Computed values

At the PBEsol level, randomly located carbon interstitial defects (C_i) in RuAl (Pm-3m) (6.1 defects per 100 lattice sites) shows a density of states at the Fermi level of 0.56 states/(eV atom).

According to PBEsol on rescaled r²SCAN geometries, a freestanding 1.09-nm-thick (110)-oriented thin film of Ir (Fm-3m) (thickness: 8 atomic layers, adsorbate: N (ordered, top side only), coverage: 9.5 atoms/nm²) has a density of states at the Fermi level (per atom of the conductor) of 1.16 states/(eV atom).

At the PBEsol on rescaled r²SCAN geometries level, an unsupported Ø 0.77 nm nanowire with [100] axial orientation, made of NiSi (Pnma) (wire stoichiometry Ni10Si10, 20 atoms in the 1D unit cell) (remark: partly reconstructed from the ideal cut) shows a density of states at the Fermi level of 0.542 states/(eV atom).

At the r²SCAN level, a freestanding 1.12-nm-thick (110)-oriented thin film of Mo (Im-3m) (thickness: 5 atomic layers, adsorbate: F (ordered, top side only), coverage: 7.1 atoms/nm²) shows a density of states at the Fermi level (per atom of the conductor) of 0.651 states/(eV atom).